DFT results

Task: estimate the PBE0-D3(BJ) result for the gas-phase reaction BH2(OEt) → BH3 + MeCHO.
Answer: transition-state imaginary wavenumber (magnitude) 281 cm⁻¹, TS C-H bond distance (cleaving bond) 2.114 angstrom, TS B-O bond distance (cleaving bond) 1.686 angstrom and TS B-H bond distance (bond being made) 1.232 angstrom

Q: What does PBE0-D3(BJ) give for the gas-phase reaction Zr(tBu)(OMe)3 → ZrH(OMe)3 + Me2C=CH2?
A: The transition-state imaginary wavenumber (magnitude) is 481 cm⁻¹, the TS C-H bond distance (cleaving bond) is 1.698 angstrom, the TS Zr-C bond distance (cleaving bond) is 2.563 angstrom and the TS Zr-H bond distance (bond being made) is 1.909 angstrom.

Q: What does PBE0-D3(BJ) give for the gas-phase reaction MoCpMe(CO)3 + H2 → MoCpH(CO)3 + CH4?
A: The transition-state imaginary wavenumber (magnitude) is 497 cm⁻¹, the d(H-H) of the breaking bond in the transition state is 0.927 angstrom, the TS Mo-C bond distance (cleaving bond) is 2.309 angstrom, the TS C-H bond distance (bond being made) is 1.612 angstrom and the TS Mo-H bond distance (bond being made) is 1.811 angstrom.

Q: What does ωB97M-V give for the gas-phase reaction MoO2(acac)2 + NH3 → MoO2(NH2)(acac) + Hacac (acac: acetylacetonato)?
A: The transition-state imaginary wavenumber (magnitude) is 312 cm⁻¹, the TS N-H bond distance (cleaving bond) is 1.473 angstrom, the TS Mo-O bond distance (cleaving bond) is 3.866 angstrom, the TS O-H bond distance (bond being made) is 1.085 angstrom and the TS Mo-N bond distance (bond being made) is 2.063 angstrom.